Computed values

## Y2Mn3FeAl4C2 (Fmmm)
PET-OMat-S (machine-learned potential) results
polycrystalline transverse sound velocity: 4.345 km/s
θ_D from the mean sound velocity: 591.6 K

## trigonal GeSe2 (P3_121, #152)
SCAN results
remark: doubtful: it includes the strain energy of another functional's geometry
formation energy from the elements: -0.18 eV atom⁻¹
observed: GeSe2 (phase not stated): formation enthalpy -93.2 kJ/mol (298.15 K)